1. Hg3TeS2 in C2, No. 5: DFT-PBEsol electron effective mass m* 0.57 m_0
2. VFe4AlSi2 in R-3m, No. 166, (10-10) plane strained biaxially by -0.75%: SevenNet-l3i5 (machine-learned potential) ΔE vs. the undeformed cell 1.370 meV atom⁻¹, average in-plane normal stress (+ tensile, − compressive) -2.642 GPa
3. RbRhTe2 in R-3m, No. 166: PET-OMat-S (machine-learned potential) Hill shear modulus 21.46 GPa, aggregate Young's modulus Y (VRH) 54.86 GPa, stiffness matrix element C11 91.10 GPa, stiffness matrix element C12 33.33 GPa, stiffness matrix element C13 21.90 GPa, stiffness matrix element C33 52.56 GPa
4. Ba2RhVO6 in Fm-3m, No. 225: DFT-PBEsol ν_H 0.285, longitudinal wave speed c_L in a polycrystal 6.553 km s⁻¹, isotropic aggregate V_S 3.593 km s⁻¹, θ_D from elastic constants 519.0 K